Calculated properties

tetragonal In2Ti6N in P4/mmm; MACE-MPA-0 (machine-learned potential); formation enthalpy: -0.6 eV atom⁻¹
cubic GaCo4Lu in F-43m; HSE06; formation enthalpy: -0.3 eV atom⁻¹
cubic MoErRa2O6 in Fm-3m; PBEsol; formation enthalpy: -2.8 eV atom⁻¹
hexagonal AlAuTa in P63/mmc; SevenNet-l3i5 (machine-learned potential); formation enthalpy: -0.3 eV atom⁻¹
chalcopyrite MgSiP2 in I-42d; GAM; formation enthalpy: -0.2 eV atom⁻¹
trigonal In2Pd2MgBa in P-3m1; r²SCAN-L; formation enthalpy: -0.6 eV atom⁻¹
orthorhombic CuK2I in Cmcm; r2SCAN; formation enthalpy: -0.7 eV atom⁻¹
tetragonal Zn2HgCdS4 in I-42m; r2SCAN; formation enthalpy: -0.7 eV atom⁻¹
HfScAg8 in P4/m; WC; formation enthalpy: -0.2 eV atom⁻¹
tetragonal AgZrHf in I4mm; HSE06 (remark: doubtful: it includes the strain energy of another functional's geometry); formation enthalpy: -0.1 eV atom⁻¹
infinite-layer CuSrO2 in P4/mmm; WC; formation enthalpy: -1.8 eV atom⁻¹
cubic double perovskite BiLuBa2O6; vdW-DF2; formation enthalpy: -2.7 eV atom⁻¹